r2SCAN+rVV10 gives MoF6 adsorbed on a full inhibitor layer of butylphosphonic acid (bound by BuPO3H2 → PC4H10O3* + ½ H2; 5.4 per nm²), less one molecule per cell, on pristine W(110) (lateral cell area: 1.48 nm²) (remark: the reference layer relaxed to a lower form) a smallest separation between an F atom of the molecule and an H atom of an inhibitor of 1.40 Å, a closest approach of the molecule's F to any surface W atom of 2.11 Å, a vertical distance of the precursor's Mo above the undisturbed layer's highest heavy atom of -4.0 Å and a Bader charge of the adsorbate of -1.81 e.